[r2SCAN] Cs3InO3 (11-1) (P21/c, monoclinic): surface energy = 0.27 J/m²
[r2SCAN] Zr5Ir3 (P63/mcm), (0001) surface: surface energy = 1.70 J/m²
[r2SCAN] ordered Hf0.5Ti0.5Ru (331) (Fm-3m, cubic): surface energy = 2.82 J/m²
[r2SCAN] pyrochlore bismuth ruthenate (111): surface energy = 0.93 J/m²
[r2SCAN] Sc4Ru7Ge6 (111) (Im-3m, cubic): surface energy = 1.69 J/m²
[r2SCAN+rVV10] KCl5 (P-1), (211) surface: surface energy = 0.16 J/m²
[r2SCAN] α-tantalum hemicarbide (01-13): surface energy = 3.27 J/m²
[r2SCAN] Ta5Ge3 (I4/mcm), (112) surface: surface energy = 1.96 J/m²
[r2SCAN+rVV10] Ag4Hg3Sn2Se9 (P1), (10-1) surface: surface energy = 0.34 J/m²
[r2SCAN] orthorhombic yttrium orthoaluminate (120): surface energy = 1.82 J/m²
[r2SCAN+rVV10] AgCd2InS4 (11-2) (Cm, monoclinic): surface energy = 0.58 J/m²
[r2SCAN+rVV10] C6O2F4 (P21/c), (110) surface: surface energy = 0.19 J/m²
[r2SCAN] ThCo2H6 (0001) (P6/mmm, hexagonal): surface energy = 1.73 J/m²
[r2SCAN] LaV3O9 (P21/m), (111) surface: surface energy = 0.44 J/m²
[r2SCAN+rVV10] PdSeI2 (1-10) (P-1, triclinic): surface energy = 0.18 J/m²
[r2SCAN] Nb3Ir (210) (Pm-3n, cubic): surface energy = 2.82 J/m²
[r2SCAN] HfCuGeAs (P4/nmm), (112) surface: surface energy = 1.23 J/m²
[r2SCAN+rVV10] ordered AlAs0.5P0.5 (110) (I-42d, tetragonal): surface energy = 1.07 J/m²
[r2SCAN] Ta4MoFe (001) (P4/mmm, tetragonal): surface energy = 2.91 J/m²
[r2SCAN] Cd5TeSe4 (P3m1), (10-11) surface (remark: perhaps lowered by a distortion): surface energy = 0.37 J/m²
[r2SCAN+rVV10] BI3 (P63/m), (20-21) surface: surface energy = 0.13 J/m²
[r2SCAN+rVV10] ZrAsS (211) (P4/nmm, tetragonal): surface energy = 0.70 J/m²
[r2SCAN] ZrPdPb (10-12) (P63/mmc, hexagonal): surface energy = 1.07 J/m²
[r2SCAN] Al2IrO6 (P321), (10-11) surface: surface energy = 1.27 J/m²
[r2SCAN] Y2Ir2Ge (010) (C2/c, monoclinic): surface energy = 1.39 J/m²
[r2SCAN] MgBeSi2As4 (103) (I-4, tetragonal) (remark: may be polar): surface energy = 0.88 J/m²
[r2SCAN] Lu3Mn4Ge4 (011) (Immm, orthorhombic): surface energy = 1.28 J/m²
[r2SCAN] LiCaAs (Pnma), (210) surface: surface energy = 0.79 J/m²
[r2SCAN] KNaSe3 (111) (Cmc21, orthorhombic) (remark: may be polar): surface energy = 0.27 J/m²
[r2SCAN] Ba4S3Cl (010) (Cmmm, orthorhombic): surface energy = 0.38 J/m²
[r2SCAN] Ca2HfO4 (010) (Pbam, orthorhombic): surface energy = 1.32 J/m²
[r2SCAN] Nb3S4 (11-20) (P63/m, hexagonal): surface energy = 0.92 J/m²